Calculated properties

Q: What does r2SCAN molecular dynamics give for a recoiling Al atom in AlN in P63mc (wurtzite structure, bonded to 4 N, 192-atom cell at 0 K, kicked about 3° off [000-1], 69° from pointing at a bonded neighbour, on a line that passes 0.2 Å from the N atom 3.1 Å ahead) (remark: not checked against measurements; from the kinematics of one head-on collision with a free atom)?
A: The minimum H ion energy to give the threshold recoil (for any lasting damage) is 735 eV, the minimum He ion energy to give the threshold recoil (for any lasting damage) is 227 eV, the minimum B ion energy to give the threshold recoil (for any lasting damage) is 125 eV, the minimum F ion energy to give the threshold recoil (for any lasting damage) is 105 eV, the minimum Ar ion energy to give the threshold recoil (for any lasting damage) is 106 eV and the minimum As ion energy to give the threshold recoil (for any lasting damage) is 131 eV.